Q: What does r2SCAN meta-GGA give for monoclinic SiGe₅N₈ in #6 (remark: doubtful: it includes the strain energy of another functional's geometry)?
A: The alloy formation enthalpy from the P63/m parent compounds Si₃N₄ and Ge₃N₄ is 12.71 meV atom⁻¹.

Task: estimate the DFT (PBEsol) result for monoclinic Si₃Ge₃N₈ in #6.
Answer: alloy formation enthalpy from the P63/m parent compounds Si₃N₄ and Ge₃N₄ 12.79 meV atom⁻¹